First-principles data

Task: estimate the DFT-r2SCAN result for Pd$_6$Te (#166).
Answer: energy of formation -0.14 eV/atom

Task: estimate the DFT-PBEsol result for CoAl$_5$ (#140).
Answer: energy of formation -0.27 eV/atom

Q: What does DFT-r2SCAN give for Cu6MoO8 (Pm-3)?
A: The energy of formation is -0.93 eV/atom.

Task: estimate the DFT-r2SCAN result for schreibersite (Fe$_3$P).
Answer: energy of formation -0.26 eV/atom
Measurements on it find a formation enthalpy of -39 kcal/mol, or -0.423 eV/atom (298 K).

Task: estimate the r2SCAN+rVV10 result for Ag$_2$HgGeSeS$_3$ (#8).
Answer: energy of formation -0.26 eV/atom

Q: What does DFT-HSE06 give for monoclinic samarium silver zinc phosphide (SmAgZnP2) (P2/m)?
A: The energy of formation is -0.83 eV/atom.

Q: What does r2SCAN+U give for Lu$_{24}$Cu$_7$CoO$_{48}$ (#2)?
A: The energy of formation is -3.12 eV/atom.

Q: What does r2SCANh give for In$_{15}$IrSe$_{16}$S$_8$ (#8)?
A: The energy of formation is -0.63 eV/atom.

Q: What does r2SCAN+rVV10 give for CuPaF6 (R-3)?
A: The energy of formation is -3.29 eV/atom.

Q: What does DFT-r2SCAN give for CrMnB3 (Cmcm)?
A: The energy of formation is -0.32 eV/atom.

Task: estimate the r2SCAN+rVV10 result for CuGa$_5$Se$_8$ (#5).
Answer: energy of formation -0.66 eV/atom

Q: What does rev-vdW-DF2 give for Sb$_8$O(NO$_3$)(PO$_4$)$_7$ (#8)?
A: The energy of formation is -1.78 eV/atom.